DFT results

compound, space group, theory, energy gain of the best antiparallel spin arrangement over parallel alignment in the random phase approximation [meV per magnetic atom]
rhombohedral SnMn2CaO6, No. 146, derived from the RPA on the spins' coupling (on r²SCAN+U's orbitals), -6.1